Calculated properties

the reaction Ir(hfac)(CO)2* + O* → Ir(CO)2* + CF3C(O)2CHC(CF3)O* on Ir(111) (hfac: hexafluoroacetylacetonate) was studied in optB88-vdW//rev-vdW-DF2 (remark: this method puts whole depositions too far uphill), where its reaction energy (each species adsorbed separately) equals 0.31 eV.
Within B2GP-PLYP-D3(BJ)//ωB97X-D3(BJ), the gas-phase dissociative ionization e⁻ + Cu(PMe3) → Cu + PMe3⁺ + 2 e⁻ (remark: not checked against measurements) is found to have a thermochemical threshold energy at 0 K of 8.58 eV.
Within transition-state theory on optB88-vdW//r2SCAN+rVV10, the reaction Zr(NMe2)4 → Zr(NMe2)3* + NMe2* (Zr(NMe2)4 = tetrakis(dimethylamido)zirconium) at a full inhibitor layer of butanethiol (bound by BuSH → C4H9S* + ½ H2; 6.1 per nm²), less one molecule per cell, on clean Cu(111) (1.48 nm² cell, gas at 10 Pa) (remark: not checked against measurements; a higher saddle may lie on the way; a product has no bond to the surface, and might desorb; a surface atom is drawn up, over an unknown barrier; an unconfirmed saddle; the product can fall back, so it assumes a further step that takes 1 s; with estimated vibrations) is found to have a log10 of the net rate per site in s⁻¹, ignoring competing reactions (150 °C) of -37.6, a log10 of the net rate per site in s⁻¹, ignoring competing reactions (250 °C) of -33.6 and a log10 of the net rate per site in s⁻¹, ignoring competing reactions (350 °C) of -31.0.
Within PBEsol on r2SCAN+rVV10 geometries, the Ruddlesden-Popper form of Sr4Ti3O10 ((001) film at +3% biaxial strain, space group Aea2, the ideal Ruddlesden-Popper cell's axes a ≤ b) (remark: not checked against measurements; the Ruddlesden-Popper cell can't hold tilts that may lower it) is found to have a mean Born effective charge of Sr along a of 2.49 e, a mean Born effective charge of Sr along b of 2.49 e, a mean Born effective charge of Sr along c of 2.64 e, a mean Born effective charge of Ti along a of 5.95 e, a mean Born effective charge of Ti along b of 5.95 e and a mean Born effective charge of Ti along c of 6.12 e.
Within LAK on r2SCAN geometries, an In atom (with a share of the trapped electrons; neighbours O at 2.15, 2.15, 2.15 and 2.47 Å; nearest metal In at 2.75 Å; 2.03 Å from the defect) at an O vacancy (charge 0; the missing O was bonded to 2 In and 1 Ga; nearest metals In at 1.5 Å, In at 2.0 Å, Ga at 2.9 Å, Ga at 3.2 Å and In at 3.2 Å) in a-InGaZnO4 (low density, 5.53 g/cc) (remark: such values missed their lab check, which had only other elements; a learned potential made the glass) is found to have a quadrupole coupling C_Q of ¹¹⁵In of -295 MHz and a field-gradient asymmetry η of 0.60.
The reaction [C5H7O2]* + Ru(EtCp)2 → EtCp* + [C5H7O2]Ru(EtCp)* (Ru(EtCp)2 = bis(ethylcyclopentadienyl)ruthenium) at a full inhibitor layer of acetylacetone (enol) (bound by Hacac + OH* → C5H7O2* + H2O; 3.6 per nm²), less one molecule per cell, on amorphous Al2O3 with 7.2 OH/nm² (1.11 nm² cell, gas at 10 Pa) was studied in transition-state theory on ωB97M-V//r2SCAN+rVV10 (remark: not checked against measurements; from a constrained structure, not a true saddle; one patch of a glass that a learned potential made; the final products' energy is unknown; the slab has a lower form; with estimated vibrations), where its log10 of the net rate per site in s⁻¹, ignoring competing reactions (150 °C) equals -65.5, its log10 of the net rate per site in s⁻¹, ignoring competing reactions (250 °C) equals -53.4 and its log10 of the net rate per site in s⁻¹, ignoring competing reactions (350 °C) equals -45.2.
Within DD-PBE0, H interstitial in amorphous In2O3 (180-atom sample no. 7, Fermi level at the conduction band minimum, against ½H2) (remark: a learned potential made the glass; not checked against measurements; includes a lasting rearrangement of the glass) is found to have a formation energy at the most stable site (charge -1, as a hydroxyl beside two trapped electrons) of 0.00 eV.
The reaction RuO4 → RuO3* + O* at a full inhibitor layer of butylamine (bound by BuNH2 → C4H10N* + ½ H2; 5.6 per nm²) on TiN(100) (clean surface) (1.78 nm² cell) was studied in r2SCAN+rVV10 (remark: not checked against measurements; other bonds change too; the inhibitors move aside, over an unknown barrier), where its reaction energy (from the separated reactants to the adsorbed products) equals -5.82 eV.